DFT results

PBEsol on r²SCAN geometries gives Be at an Ta site in a-Ta39Al14N47 (mean value over the sites sampled) (remark: not checked against measurements; a learned potential made the glass; only 1 site gave a value; sites were chosen for an easy hop of the host's atom) an energy gained on bringing a Ta vacancy from far away to a neighbouring site of 0.10 eV and an excess activation energy of vacancy-mediated hopping over Ta's own (hop barrier difference less vacancy binding) of -1.57 eV. PBEsol on r²SCAN geometries gives Si at an Ta site in a-Ir45Ta55 (mean value over the sites sampled) (remark: not checked against measurements; a learned potential made the glass; only 2 sites gave a value; sites were chosen for an easy hop of the host's atom) an energy gained on bringing a Ta vacancy from far away to a neighbouring site of -0.65 eV and a vacancy exchange barrier with a neighboring Ta vacancy of 0.50 eV. PBEsol on r²SCAN geometries gives V at an Ta site in a-Ta2N (mean value over the sites sampled) (remark: not checked against measurements; a learned potential made the glass; sites were chosen for an easy hop of the host's atom) an energy gained on bringing a Ta vacancy from far away to a neighbouring site of -0.15 eV, a vacancy exchange barrier with a neighboring Ta vacancy of 0.57 eV and an excess activation energy of vacancy-mediated hopping over Ta's own (hop barrier difference less vacancy binding) of 0.03 eV. RPBE on r²SCAN geometries gives Mg at an Ta site in a-Ta75Si25 (mean value over the sites sampled) (remark: not checked against measurements; a learned potential made the glass; sites were chosen for an easy hop of the host's atom) an energy gained on bringing a Ta vacancy from far away to a neighbouring site of 0.36 eV.